Calculated properties

Q: What does r2SCAN+rVV10 give for Nd-doped tetragonal (P42/nmc) HfO2 with Nd on 6.25% of cation sites and compensating vacancies on 1.56% of O sites (polar-phase (001) in-plane lattice, ε_∥ = 0%, this phase in its lowest-energy epitaxial orientation, single quasirandom Hf30Nd2O63 supercell) (remark: the tetragonal cell is distorted, and is tetragonal only on average)?
A: The average Born effective charge of Nd is 4.14 e, the average Born effective charge of Hf is 5.20 e and the average Born effective charge of O is -2.61 e.

Q: What does r2SCAN give for RuSi (Pm-3m) (under a constant hydrostatic tension of 2 GPa, in shear on (110) along [001], other stresses relaxed, stress and strain counted from the hydrostatic state)?
A: The stiffness of the softest long-wavelength acoustic mode at a shear strain of 7% is 77.5 GPa and the stiffness of the softest long-wavelength acoustic mode at a shear strain of 10.5% is 70.5 GPa.

Task: estimate the HSE06 ΔSCF on r2SCAN+rVV10 geometries result for a surface Hf atom (bonded to 5 O and N, and to F of the adsorbate; 1.1 Å below the adsorbate-free surface's top heavy atom; Hf-O 2.08 to 2.32 Å, Hf-N 2.23 Å, Hf-adsorbate F 1.97 Å) beside reacted ClF3 (split into ClF (with no bond to the surface) and 2 × F (on Hf)) on aminated m-HfO2(001) surface with bridging NH2 and bridging OH coverages of 3.8 and 3.8 nm⁻², respectively (surface concentration Γ = 0.95 nm⁻²) (remark: its lab check passed, but had no case like this; the surface is metastable, as it has a lower form; other products may be lower; less sure for a transition metal in a compound).
Answer: XPS chemical shift of Hf 4f7/2 from the substrate component 0.33 eV

Q: What does transition-state theory on RPBE//r2SCAN+rVV10 give for the etch step H2O2(g) → H2O (near the surface, with no covalent bond to it) + O (on a further Ge and its neighbour Ge), with the surface's Ge-Ge and Ge-Ge parted (the first reaction of H2O2 near the Ge-Ge back bond of (*Ge)(*Si)(*SiH)GeH) on Si0.5Ge0.5(100)-2×1 with one H saturating the dangling bond of each dimer atom (near the site: one Ge that starts bonded to Si at 2.38, Ge at 2.44, Ge at 2.44 and Ge at 2.46 Å, 1.22 nm² cell) (remark: r2SCAN+rVV10 missed its lab check on barriers; another bond may react more easily; one random arrangement of the alloy)?
A: The log10 of the elementary-step rate per free surface site in s⁻¹ from the gas at p = 1 Torr and T = 25 °C is -10.6, the log10 of the elementary-step rate per free surface site in s⁻¹ from the gas at p = 1 Torr and T = 250 °C is -4.7 and the log10 of the elementary-step rate per free surface site in s⁻¹ from the gas at p = 1 Torr and T = 600 °C is -1.3.

Task: estimate the r2SCAN+rVV10 result for one N2 molecule in amorphous GeO2 network (at one cell's bottleneck, in a ring of 8 Ge and 8 O atoms, centred 1.38 Å from the nearest atom of the undisturbed glass, closest contact N to O 2.63 Å) (remark: a learned potential made the glass; bonds of the glass change).
Answer: jump length across the barrier 7.8 angstrom, largest net host-atom displacement for the hop across the barrier 0.3 angstrom, energy barrier for that single jump from its higher-energy side at coarser settings 1.23 eV and activation energy for that single hop out of the deeper well (coarser computational settings) 1.55 eV

Q: What does rev-vdW-DF2 on r2SCAN+rVV10 geometries give for one In atom on free-standing monolayer 1H-WSe2 with O in place of one Se of the upper face (remark: the same calculation in r2SCAN+rVV10 missed its lab check)?
A: The most favourable site energy, adatom on the perfect sheet taken as zero is -0.22 eV.

Task: estimate the r2SCAN on r2SCAN+rVV10 geometries result for a surface Mo atom (bonded to 10 Mo, and to I of the adsorbate; level with the adsorbate-free surface's top heavy atom; one of 2 alike) beside intact adsorbed HI on bare Mo(110) (coverage 0.89 per nm²) (remark: at best metastable, as a reacted form is lower).
Answer: Mo Bader charge (ground state) 0.03 e and Bader charge of Mo with the core hole (hole charge included) -0.40 e

Task: estimate the rev-vdW-DF2 result for the reaction SiH2SiH2* → 2 SiH2* on Sc/Si-terminated ScSi(010) (axes c < a < b) (remark: this method missed its lab check).
Answer: intrinsic activation energy of the surface step, from the adsorbed reactant 0.68 eV

Task: estimate the PBE0-D3(BJ)//ωB97X-D3(BJ) result for the homogeneous gas-phase protolytic reaction between TaCl3I2 and HI producing TaCl2I3 and HCl (remark: the same calculation in ωB97M-V missed its lab check on activation energies).
Answer: H(TS) − H(separated reactants) at 298 K on the singlet (S = 0) surface 14.3 kJ/mol

Q: What does binary-encounter-Bethe (BEB) theory on G0W0 levels//ωB97X-D3(BJ) give for gaseous NSi2H6 (name: disilylaminyl radical) (remark: this method missed its lab check)?
A: The peak value of the total electron ionisation cross-section Q_ion is 10.7 Å².

Q: What does r2SCAN give for an As vacancy near the interface of Al2O3 on cation-terminated In0.5Ga0.5As(001) (2.0 Å into the In0.5Ga0.5As from interface 1, the upper cation-terminated (001) face of In0.5Ga0.5As against Al2O3, at a site bonded to 2 Ga + 2 In) (remark: one site in one model; includes a wider rearrangement of the stack; the same calculation in HSE06 missed its lab check)?
A: The U_eff (q = +2) is -1.15 eV, the U_eff (q = +1) is 1.64 eV, the U_eff (q = 0) is -0.08 eV and the U_eff (q = -1) is 1.17 eV.

Task: estimate the PBEsol ΔSCF on r2SCAN+rVV10 geometries result for a C atom (in C2H5; bonded to 2 H and C, and to Ag of the surface) of the adsorbed product of the step ZnEt2 → ZnEt* + Et* on pristine silver (111) substrate (surface concentration Γ = 0.87 nm⁻²) (remark: its lab check passed, but had no case like this; the product may have lower forms).
Answer: binding energy of the C 1s photoemission line (zero at the Fermi level, calibrated using one measured line) 282.88 eV

Task: estimate the r2SCAN result for a Zn atom (bonded to 4 O; 3.66 Å from the defect) at an O vacancy with one H 3.6 Å away (charge -1; as H on metal; the missing O was bonded to 1 In, 2 Ga and 1 Zn; the metals nearest to the vacant site are Ga at 1.3 Å, In at 1.7 Å, Zn at 2.7 Å, Ga at 3.1 Å and Zn at 3.3 Å) in amorphous oxide with a metal composition of In:Ga:Zn = 2:1:3 (remark: such values missed their lab check; a learned potential made the glass; metals trap two of the electrons, and in HSE06 such forms are almost never as stable as charge +1).
Answer: ⁶⁷Zn C_Q 26.5 MHz and electric-field-gradient (EFG) asymmetry η 0.23

Q: What does harmonic transition-state theory on rev-vdW-DF2 give for the reaction Rh(C2H4)2(Cp)* → Rh(C2H4)2* + (Cp)* on Rh(111) precovered with 1.9 (Cp) per nm² (surface cell area 1.57 nm²) (remark: this method missed its lab check on clean surfaces' barriers; only an estimate, as no saddle converged; may be too fast, as any rise to the separated fragments isn't counted)?
A: The log10 of the forward rate constant in s⁻¹ at 200 °C is 4.5, the log10 of the forward rate constant in s⁻¹ at 300 °C is 6.0 and the log10 of the forward rate constant in s⁻¹ at 400 °C is 7.0.

Task: estimate the rev-vdW-DF2 result for an ordered monolayer of the amine C8H19N (R-NH2 → RNH2*, R = octyl) on clean RuAl(110) surface (molecular coverage 3.19 nm⁻², 2 per periodic cell) (remark: this kind of calculation missed its lab check; r2SCAN+rVV10's magnetism here may be an artefact).
Answer: monolayer thickness (top atom of the uncoated surface to top atom of the molecules, excluding H) 7.7 angstrom

Q: What does DD-PBE0 on HSE06 geometries give for W incorporated on the Hf sublattice next to a missing O atom in ZrHfO4 (Pc) (polar orthorhombic phase, Hf and Zr in alternate (001) planes, charge +1, spin 1/2, on the O site with 2 Hf and 2 Zr at a mean 2.19 Å, about C1 symmetry, nucleus: Zr with 6 O at 2.06 to 2.23 Å, 3.41 Å from the atom with the most spin) (remark: hardly checked against measurements for such a metal; the isotropic part lacks core polarization)?
A: The b(⁹¹Zr) (axial hf coupling, A∥ = a + 2b) is 1.68 MHz.